Calculated properties

gaseous F3NO, name: trifluoramine oxide by binary-encounter-Bethe (BEB) theory on Hartree-Fock orbitals with an ωB97M-V threshold (remark: not checked against measurements) => electron-impact total ionization cross section (TICS) at 200 eV 5.21 Å², electron-impact total ionization cross section (TICS) at 500 eV 3.54 Å², electron-impact total ionization cross section (TICS) at 1000 eV 2.28 Å²
free-standing (001) slab of polar orthorhombic (Pca21) Hf₀.₅Zr₀.₅O₂ with 3 cation layers, spontaneous polarization along c, Hf and Zr on alternating atomic planes, 1 F⁻ per 26 Å² added at the positive surface with an equal number of O exchanged for F at the negative one by r2SCAN+rVV10 (remark: not checked against measurements) => mean cation Bader charge QB in cation layer 1 from the positively polarised surface 2.64 e, mean cation Bader charge QB in cation layer 2 from the positively polarised surface 2.67 e, mean cation Bader charge QB in cation layer 3 from the positively polarised surface 2.65 e
a bilayer of α-In2Se3 (fourfold side up) on α-In2Se3 (fourfold side down) sliding from AbBcA BaCcB to AbBcA CbAaC stacking, sites lettered from the bottom, anions in capitals by LDA (remark: not checked against measurements; a layer's own planes slip at some shifts, so it may keep its form only by symmetry; the LDA lacks long-range dispersion) => interlayer E_bind 11.53 meV Å⁻²
an isolated pair of neutral O and Ne atoms, lowest electronic state found, relative to the separate atoms by scalar-relativistic LDA (remark: not checked against measurements) => interatomic potential at 0.07 Å 10403.6 eV, interatomic potential at 0.1 Å 6180.6 eV, interatomic potential at 0.125 Å 4330.1 eV, interatomic potential at 0.15 Å 3181.9 eV, interatomic potential at 0.2 Å 1914.5 eV, interatomic potential at 0.25 Å 1256.8 eV